Ta3Al2C (tantalum aluminum carbide) (P4132) by DFT-r2SCAN -> volume 14.7 Å³/atom
HfSi2, (0001) film, about 11 Å thick, with Nb for the outermost Hf by HSEsol -> calculated band gap 0.00 eV
Hf2Zr2NbS10 (P-3m1), neutral S-on-Hf antisite, 45-atom cell by r2SCAN+D3(BJ) -> density of states within about 0.4 eV of the Fermi level 0.191 states/eV per atom
Ti2WAl (P4/mmm) by PET-MAD-S 1.6 (machine-learned potential) -> volume 16.1 Å³/atom
H2MgHgO2F2 (Pm) by DFT-r2SCAN -> calculated band gap 1.85 eV
η-carbide-type Ni2Ti4O, Pt(Ni), 1/8 substitution by DFT-r2SCAN -> density of states within about 0.4 eV of the Fermi level 0.800 states/eV per atom, spin polarisation near the Fermi level 15.03 %, net spin moment of the cell 7.142 μB, largest spin moment on one atom 0.393 μB
MnBiO4 (manganese bismuth oxide), (110) film, about 8 Å thick, orientation given in the ordered crystal's axes, with sulfur in place of the outermost oxygen by DFT-HSE06 -> calculated band gap 0.00 eV
ThNiPb intermetallic (F-43m) by DFT-PBEsol -> Poisson's ratio (Hill average) 0.290, longitudinal speed of sound in a polycrystal 3.825 km/s, transverse speed of sound in a polycrystal 2.082 km/s, elastic Debye temperature 241.1 K